Calculated properties

formula	symmetry	method	lattice parameter a [angstrom]	cell length b [angstrom]	c-axis length [angstrom]
triclinic NaTePO5	P-1	HSE06	5.796	6.564	7.001